compound	theory	remark	result
nickel(111) bonded to lithium chloride (001)	r2SCAN+rVV10 with HSE06 band edges	-	electron barrier 3.81 eV
BaAg2(011)/dimolybdenum nitride (101)	r2SCAN+rVV10	-	shortest distance across 2.68 Å; contact potential -1.37 eV
Cu3Au(111)/1L hafnium disulfide contact	r2SCAN+rVV10	-	unrelaxed work of separation 0.890 J/m²; spacing 2.307 Å; work function of the contact 4.797 eV; change of vacuum level on adding the sheet 0.242 eV
R-3c LaAlO3(01-12) on Fm-3m Ir(100)	r2SCAN+rVV10	this method missed its lab check	static permittivity of the film along the normal 26.1
CaPtO3(110) covered by TmAu(110)	r2SCAN+rVV10 with HSE06 band edges	this method failed a lab check: a barrier's change between two metals on one substrate; 4f levels left out	electron barrier 2.19 eV; hole barrier 0.92 eV
dinickel silicide/zinc telluride (001) Schottky contact	r2SCAN meta-GGA	-	interface energy 1.62 J/m²
rhombohedral alumina(0001)/bismuth selenide (0001)	r2SCAN+rVV10	-	work of separation 0.40 J/m²; shortest distance across 2.73 Å; interface dipole 0.40 eV
rhombohedral alumina(0001)/iron(111)	r2SCAN+rVV10	this method missed its lab check	electronic permittivity of the film along the normal 3.09